Q: What does RPBE on r²SCAN geometries give for Al diffusion by exchange with a vacancy in Nb2N (#162) (at a Nb lattice site with a paired Nb vacancy, rich limits bounded by the pure elements or by spontaneously forming vacancies, no competing compounds included) (remark: the same calculation in r2SCAN missed its lab check; diffusion in real samples may be far faster)?
A: The activation energy for diffusion including vacancy formation in the niobium-rich limit is 5.49 eV and the activation energy for diffusion including vacancy formation in the nitrogen-rich limit is 4.27 eV.

Q: What does ωB97M-V//r²SCAN+rVV10 give for the reaction butanal → C4H7O* + H* (as an enolate) on a-HfO2 (6.7 OH/nm²) (1.19 nm² supercell) (remark: r2SCAN+rVV10 missed its lab check on barriers; one patch of a glass that a learned potential made)?
A: The ΔE‡ (from the adsorbed state) is 1.20 eV and the transition-state energy relative to the separated reactants is -0.08 eV.

Q: What does r²SCAN+rVV10 give for the removal of one surface atom as SiI2(g) on Si(111), with one H on each top Si atom, after replacing 5.2 H per nm² by I (1.15 nm² cell) (remark: not checked against measurements; an upper bound)?
A: The energy of removal at the most favourable site found, using surface ligands where any are needed is 6.06 eV.

Task: estimate the LAK on r²SCAN geometries result for an In atom (bonded to 5 O; 3.08 Å from the defect) at interstitial H (charge -1; as H on metal; nearest metals In at 1.8 Å, In at 2.2 Å, In at 2.5 Å, In at 3.0 Å and In at 3.1 Å) in amorphous In-Ga oxide (In:Ga = 3:1) (remark: such values missed their lab check, which had only other elements; a learned potential made the glass; usually not the lowest form at this charge).
Answer: C_Q (e²qQ/h) of ¹¹⁵In 203 MHz

Q: What does rev-vdW-DF2//r²SCAN+rVV10 give for the etch step (*Ge)2(*GeH)GeH + H2O(g) + H2O(g) → (*Ge)2GeH(OH) + *GeH2 + H2O(g) (H2O breaking the Ge-Ge dimer bond, with a second H2O as the proton's relay) on (100) germanium with a 2×1 dimer reconstruction and every dimer atom singly H-terminated (1.28 nm² surface cell) (remark: not checked against measurements)?
A: The ΔE_ads of the co-adsorbed reactant pair (negative if favorable) is -0.54 eV, the overall reaction energy (isolated reactants to isolated products) is 0.09 eV, the relative energy of the adsorbed product state (separated reactants = 0) is -0.26 eV and the desorption energy E_des of the volatile product is 0.34 eV.

Q: What does r²SCAN+rVV10 give for the reaction Al-O + H2O → Al-OH + H-O of one molecule with one Al-O bond in Al2O3 in non-crystalline form (single representative site, initially r(Al–O) = 1.95 Å, 5 O on the attacked Al, 3 Al on the leaving O, angles to the bond 98°/121°, transition state) (remark: a learned potential made the glass; other bonds change too)?
A: The distance between the attacked Al and the leaving O is 3.04 Å, the interatomic distance from the attacked Al center to the O of the reacting molecule is 1.95 Å, the O(molecule)–H(transferred) distance is 0.98 Å and the distance between the leaving O and the transferred H is 1.69 Å.

Task: estimate the r²SCAN+rVV10 result for the reaction Hf(OtBu)4 → Hf(OtBu)3* + OtBu* (Hf(OtBu)4 = tetrakis(tert-butoxo)hafnium) at a full inhibitor layer of acetylacetone (enol) (bound by Hacac → C5H7O2* + ½ H2; 2.7 per nm²), less one molecule per cell, on pristine Cu(111) (1.48 nm² supercell) (remark: not checked against measurements; a product has no bond to the surface, and might desorb; includes a rearrangement of the surface; the inhibitors move aside, over an unknown barrier).
Answer: energy change of reaction from isolated reactants to adsorbed products -1.86 eV

Task: estimate the r²SCAN+rVV10 result for non-polar orthorhombic (Pbcn) HfO2 with Zr on 75% of the cation sites, with the dopants filling adjacent cation planes in turn, normal to the polar phase's b axis (stress-free, Zr24Hf8O64 cell) (remark: not checked against measurements).
Answer: E − E_Pca2_1 98.8 meV per formula unit

Task: estimate the rev-vdW-DF2 on r²SCAN+rVV10 geometries result for the reaction B-O + H2O → B-OH + H-O of one molecule with one B-O bond in Si30B8O72 glass (a borosilicate with cation ratio B:Si = 4:15) (averaged over 3 representative bonds) (remark: the same calculation in r2SCAN+rVV10 missed its lab check on reaction energies; the glass is a bond-switching model).
Answer: ΔE_r with respect to the isolated gas molecule and the empty glass host (exothermic if < 0) -0.22 eV

Q: What does LAK on r²SCAN geometries give for an O atom (bonded to 3 In and 1 Zn; 3.57 Å from the defect) at an O vacancy (charge +2; the missing O was bonded to 3 In and 2 Zn; nearest metals In at 2.0 Å, In at 2.4 Å, Zn at 2.5 Å, Zn at 2.7 Å and In at 2.7 Å) in amorphous In-Zn oxide (In:Zn = 1:1) (remark: such values missed their lab check; a learned potential made the glass)?
A: The ¹⁷O C_Q is -2.01 MHz.

Task: estimate the harmonic transition-state theory on RPBE//rev-vdW-DF2 result for the formation of MoO2(NH)Cl* and Cl* from MoO2(NH)Cl2* on the Mo/N-terminated β-Mo2N(001) slab.
Answer: log10 of the forward rate constant in s⁻¹ at 200 °C 12.3, log10 of the forward rate constant in s⁻¹ at 300 °C 12.5 and log10 of the forward rate constant in s⁻¹ at 400 °C 12.6

Task: estimate the harmonic transition-state theory on r²SCAN+rVV10//rev-vdW-DF2 result for the splitting of SiCl3N(CH3)2* into N(CH3)2* and SiCl3* on the Mo5Si3(110) surface with silicon as the outermost layer (remark: the same calculation in rev-vdW-DF2 missed its lab check on barriers; only an estimate, as no saddle converged; further bonds break past the saddle).
Answer: log10 of the forward rate constant in s⁻¹ at 200 °C 5.2, log10 of the forward rate constant in s⁻¹ at 300 °C 6.2, log10 of the forward rate constant in s⁻¹ at 400 °C 7.0, log10 of the reverse rate constant in s⁻¹ at 300 °C, per site at unit coverages -3.7 and log10 of the reaction probability per incident gas molecule at 300 °C -6.2

Q: What does scalar-relativistic r²SCAN give for an isolated system of one neutral cesium atom and one neutral lead atom (lowest electronic state found, head-on collision, vs. center-of-mass energy) (remark: not checked against measurements; lacks spin-orbit coupling, which matters here)?
A: The turning-point distance for a collision energy of 1 eV is 2.532 Å, the turning-point distance for a collision energy of 3 eV is 2.316 Å, the turning-point distance for a collision energy of 10 eV is 2.002 Å, the turning-point distance for a collision energy of 30 eV is 1.686 Å and the turning-point distance for a collision energy of 100 eV is 1.343 Å.

Task: estimate the transition-state theory on HSE06-D3(BJ)//r²SCAN+rVV10 (no better than guessing on published processes) result for the initial uptake of tricarbonyl(trimethylenemethane)ruthenium after the inhibitor trimethoxy(propyl)silane (100 Pa; a layer with a one-molecule gap in each cell wherever it stays) on model native CuO_x surface (Cu2O(100), 5.6 bridge-bonded OH per nm²) relative to an amorphous SiO2 surface (4.1 OH per nm²) (partial pressure of the precursor: 10 Pa) (remark: r2SCAN+rVV10 missed its lab check on sticking probabilities; first steps on ideal surfaces, not a film's selectivity; one patch of a glass that a learned potential made; the limits are for a further step that takes 1 s or no time; the reference surface relaxed to a lower form; the slab has a lower form; this approach missed its lab check on selectivity; uptake on oxidised Cu may be too low).
Answer: lower end of the estimated range of log10 of the oxidised Cu versus SiO2 uptake-rate ratio at 150 °C -7.8, lower end of the estimated range of log10 of the oxidised Cu versus SiO2 uptake-rate ratio at 250 °C -8.4, lower end of the estimated range of log10 of the oxidised Cu versus SiO2 uptake-rate ratio at 350 °C -7.6, upper limit of lg(R_Cu,ox/R_SiO2) at T = 150 °C -1.9, upper limit of lg(R_Cu,ox/R_SiO2) at T = 250 °C 0.8 and upper limit of lg(R_Cu,ox/R_SiO2) at T = 350 °C 2.8

Q: What does optB88-vdW//rev-vdW-DF2 give for the dissociation of adsorbed SiO into adsorbed O and Si on the Si-terminated PtSi(011) surface (lattice parameters b < a < c) (remark: the same calculation in rev-vdW-DF2 missed its lab check)?
A: The transition-state energy relative to the adsorbed reactant is 1.14 eV and the transition-state energy referenced to the vapour-phase reactant is -1.41 eV.

Q: What does r²SCAN ΔSCF give for a Ga atom (with a share of the trapped electrons; neighbours O at 1.83, 1.89 and 1.97 Å; nearest metal Ga at 2.45 Å; 1.73 Å from the defect) at an O vacancy (charge 0; the missing O was bonded to 3 Ga; nearest metals Ga at 1.3 Å, Ga at 1.7 Å, Ga at 3.0 Å, Ga at 3.2 Å and Ga at 3.3 Å) in am-Ga2O3 (remark: not checked against measurements; a learned potential made the glass; includes a lasting rearrangement of the glass)?
A: The core-electron binding energy shift ΔCEBE of Ga 2p from the Ga mean in the defect-free film is -0.25 eV.

Task: estimate the r²SCAN on HSE06 geometries result for a nearest-neighbor V_As–H_i pair in zinc-blende GaAs (charge +1, spin 1/2, about Cs symmetry, nucleus: H with 1 Ga at 1.60 Å, part of the defect, 2.79 Å from the atom with the most spin) (remark: this charge is never the stable one).
Answer: A_iso(¹H) 25.9 MHz, electron–nuclear dipolar coupling A_dip of ¹H (A∥ = A_iso + 2A_dip) 5.24 MHz and Voronoi atomic spin population ρ 0.090 electrons

Q: What does r²SCAN+rVV10 give for a surface Al atom (bonded to 9 Al, and to O of the adsorbate; 0.3 Å above the adsorbate-free surface's top heavy atom) beside intact adsorbed EtOH on bare Al(111) surface (adsorbed at a surface density of 0.91 × 10¹⁴ per cm²)?
A: The d_min(Al–Al) is 2.82 Å, the maximum Al–Al bond length is 3.02 Å and the length of the Al-O bond to the adsorbed species is 2.02 Å.

Task: estimate the rev-vdW-DF2//r²SCAN+rVV10 result for GeH4 on hydroxylated monoclinic ZrO2(-111) with 4.5 bridging OH per nm² (adsorbed without dissociation, 0.75/nm²) (remark: not checked against measurements).
Answer: binding energy to the surface (negative if bound) -0.33 eV

Q: What does PBE0-D3(BJ)//ωB97X-D3(BJ) give for gaseous Ru(O)H (name: hydridooxoruthenium) (remark: the doublet is spin-contaminated, so the true gap may differ much)?
A: The electronic energy difference E(doublet) − E(quartet) is 0.43 eV.

Q: What does harmonic transition-state theory on RPBE//rev-vdW-DF2 give for the reaction Mo(N(CH3)2)2* → Mo(CH3NCH2)(N(CH3)2)* + H* on Mo(110)?
A: The log10 of the forward rate constant in s⁻¹ at 200 °C is 3.3, the log10 of the forward rate constant in s⁻¹ at 300 °C is 4.9, the log10 of the forward rate constant in s⁻¹ at 400 °C is 6.0 and the log10 of the reverse rate constant in s⁻¹ at 300 °C, per site at unit coverages is -0.8.

Task: estimate the DFT-r2SCAN result for a Ga atom (bonded to 4 O; 3.32 Å from the defect) at interstitial H (charge +1; as a hydroxyl; nearest metals Zn at 2.6 Å, Zn at 2.6 Å, In at 2.6 Å, Zn at 2.8 Å and Zn at 2.8 Å) in amorphous phase of In-Ga-Zn-O with 5:1:6 cation stoichiometry (remark: such values missed their lab check; a learned potential made the glass; includes a lasting rearrangement of the glass).
Answer: C_Q (e²qQ/h) of ⁷¹Ga 17.8 MHz and EFG asymmetry parameter η 0.47

Task: estimate the ωB97M-V/SMD//B3LYP-D4 with no outer waters result for Zn(C6H5O)(H2O)5⁺ (aq) (octahedral, singlet, ligand bound by 1 phenolic O; ligand, in any protonation state: phenolate).
Answer: Wiberg bond order from Zn to the ligand's phenolic O 0.17 and WBI for the Zn–O_water bond 0.10

Q: What does r²SCAN ΔSCF on r²SCAN+rVV10 geometries give for a C atom (bonded to 3 H and C) of intact adsorbed acetic acid on bare a-InGaZnO4 (adsorbed at a surface density of 0.86 × 10¹⁴ per cm²) (remark: not checked against measurements; one small patch, and a learned potential made the glass; at best metastable, as a reacted form is lower)?
A: The C 1s XPS chemical shift referenced to the C atom bonded to C and 3 H in the free AcOH molecule is -0.46 eV, the initial-state contribution to the C 1s core-level shift relative to C bonded to 3 H and C in gas-phase AcOH is 0.65 eV and the C 1s BE shift due to final-state effects (ref. C bound to 3 H and C in AcOH vapour) is -1.11 eV.